Compound & Symmetry & Case & Functional & Remark & Result & experimental value \\
\hline
Al4CuRu(100) surface & No. 97 & film thickness 6.0 Å & vdW-DF-cx & - & vacuum work function 4.39 eV & - \\
CrKP2S7 & No. 5 & arsenic atom occupying a sulfur lattice site (site 4 of 4), x_As = 4.76% & r2SCAN & - & total spin moment ms of the cell 8 μ_B; highest spin moment of any atom 2.723 μ_B & - \\
A-type Y2O3 & P-3m1 & (0001) surface, 17.7 Å film & HSE06@PBE & - & conduction band minimum below the vacuum level 1.75 eV & Y2O3 (Ia-3): electron affinity 1.84 eV \\
Ba2OS5Ti2 & No. 139 & - & rev-vdW-DF2 & doubtful: it includes the strain energy of another functional's geometry & ΔH_mix relative to BaTiO3 (Pm-3m) and BaTiS3 (Pm-3m) 35.50 meV per atom & - \\
InTe(001) surface & No. 225 & film thickness 9.4 Å & rVV10 & - & electronic DOS in a window of about ±0.2 eV centered on the Fermi energy 0.457 states/eV per atom & - \\
CsFe2As2 & I4/mmm & (101) surface, 10.8 Å film & r2SCAN & - & electronic DOS in a window of about ±0.2 eV centered on the Fermi energy 0.407 states/eV per atom; spin polarisation near the Fermi level -0.79 %; highest spin moment of any atom 2.470 μ_B & - \\
C2GaNb(11-20) surface & No. 164 & film thickness 3.5 Å & PBE & doubtful: the gap is so narrow that the bands may be crossed or inverted & calculated bandgap 0.10 eV & - \\
Fe7Ru & No. 229 & neutral ruthenium vacancy, supercell size: 32 atoms, chemical potential limit: Ru-rich & MACE-MPA-0 (machine-learned potential) & - & formation energy E_f 1.65 eV & - \\